Simulation summary

1. (0 0 1)-oriented CoS$_{2}$Cl$_{2}$ surface [C2/m, No. 12], film thickness 20.9 Å: r²SCAN (remark: doubtful: a missing or small moment may come from starting with too little spin, or none) vacuum work function 6.03 eV
2. (10-11)-oriented Au$_{2}$Pd surface [R-3m, No. 166], film thickness 8.6 Å: r²SCAN vacuum work function 5.06 eV